Calculated properties

We ran LDA on r2SCAN+rVV10 geometries on an unsupported 8-cation-layer (101) slab cleaved from ferroelectric o-Hf0.5Zr0.5O2 (Pca21) (P ∥ c, alternating Hf/Zr planes, 1 NH3(ads)/37 Å² on each face) (remark: not checked against measurements; it may have no barrier to the lower form; sensitive to the arrangement of H; only metastable) and found that its E_vac at the face with positive polarisation charge referenced to E_vac at the face with negative polarisation charge is -1.69 eV.